Simulation summary

Compound, Symmetry, Case, Functional, Remark, Result
VCu₂, "Cmcm, No. 63", -, GGA-PBEsol, -, mean atomic volume 11.9 Å^3/atom
Mg₄BiSbAs₂O₁₂, "Amm2, No. 38", -, DFT-LDA, doubtful: it includes the strain energy of another functional's geometry, formation energy referenced to the Cmcm phases of Mg₂BiAsO₆ and Mg₂SbAsO₆ -2.512 meV/atom
Zn₆S₅Se, "C2/m, No. 12", -, r2SCAN meta-GGA, -, volumetric mass density 5.249 g/cm³; mean NN distance 2.500 Å; unit-cell parameter a 6.254 Å; lattice parameter b 10.84 Å; length of lattice vector c 6.249 Å; cell angle beta (conventional cell) 109.4 deg
LaTlSe₂, "R3̄m, No. 166", -, SevenNet-l3i5 (machine-learned potential), -, mean atomic volume 32.8 Å^3/atom
V₅Au, "Cmmm, No. 65", -, SevenNet-0 (machine-learned potential), -, mean atomic volume 14.3 Å^3/atom
Sr₂Si₃Al, "P6̄m2, No. 187", -, HSE06 hybrid DFT, -, compression modulus 52 GPa
L12 PtPd₃, "Pm3̄m, No. 221", (001) in-plane biaxial strain of -2%, r2SCAN meta-GGA, without LO-TO splitting, top zone-centre optical mode 225 cm-1
LiAlI4, I-4, -, HSE06 hybrid DFT, -, calculated direct band gap 4.956 eV; direction-averaged hole mass mh (harmonic mean) 1.451 m_e; Voigt–Reuss–Hill shear modulus 2.76 GPa; E_Hill 6.81 GPa; elastic tensor component C11 6.73 GPa; elastic tensor component C12 1.03 GPa